Computed values

compound  space group  functional  net magnetic moment [μB per atom]
trigonal InRu2O6  P321, no. 150  r2SCAN  0.00